Formula	Symmetry	Case	Functional	Remark	Relative variation of the volume per atom [%]
AgZn2	P63/mmc	Ga substituting for Zn (6-fold site), 12.5% Ga	r²SCAN	-	1.645
ice VIII (water)	I41/amd	N_O defect, 25% N	PBE+D3(BJ)	doubtful	6.705
MgZnO2	P3m1	Al substituting for Zn, 25% Al	r²SCAN	doubtful	0.143
Li	Im-3m	Ag substituting for Li, 1 in 54	r²SCAN	-	-2.153
monoclinic Hf2O8TiV	Pm	In_Hf defect (site 2 of 2), 1 in 4	PBE	doubtful	-0.739
trigonal Cd2SSe	P3m1	Ga_Cd defect (next to 1 S and 3 Se), 25% Ga	PBEsol	doubtful	-2.171
orthorhombic GaLi2	Cmcm	Hg_Ga defect, 1 in 12	PBEsol	-	1.082
Re2C	P63/mmc	Ag substituting for Re, 25% Ag	r²SCAN	doubtful	5.604
alpha-cristobalite SiO2	P43212	Sb substituting for Si, 1 in 8	PBEsol	doubtful	5.231